Simulation summary

Compound  Symmetry  Method  ΔE_f [eV/atom]
tetragonal SrCu2Si2  #139  DFT-PBE  -0.36
monoclinic BiAl(BO3)2  #5  DFT-HSE06  -2.36